Simulation summary

[r2SCAN+SOC] PtCu3 (C2/m), using the PtAu3 cell parameters: calculated energy band gap = 0.0 eV [measured: unstrained PtCu3 (disordered fcc (A1), Fm-3m): band gap = 0 eV (metallic, no gap)]